DFT results

According to r²SCAN, an interstitial Sn atom in a-SiC:H with 42% H (charge +2 e, most stable site in each amorphous cell, cell-averaged) (remark: this method missed its lab check; the glass is a bond-switching model) has a d_min(Sn–X), X = any neighbouring atom of 2.18 Å.

At the PBEsol level, Au-site Sn impurity at the 60° dislocation (b = 1/2⟨110⟩) in Au in Fm-3m (1/2⟨110⟩(111) slip system, dislocation line along ⟨110⟩, one defect every 8.7 Å along the dislocation) shows a nearest-neighbor distance of Sn in the bulk of 2.90 Å and a Löwdin charge of Sn in the bulk of -0.70 e.